Calculated properties

Compound	Case	Theory	Remark	Electrostatic potential step (vacuum above minus below) [V]
2D heterojunction of monolayer ZrS₂ and polar α-In₂Se₃-structured monolayer In₂Te₃	√3×√3 polar layer rotated 30° and strained to the 2×2 ZrS₂ lattice, octahedrally coordinated side toward the overlayer, polarization away from it	HSE06-D3(BJ) on r2SCAN+rVV10 geometries	not checked against measurements	-1.141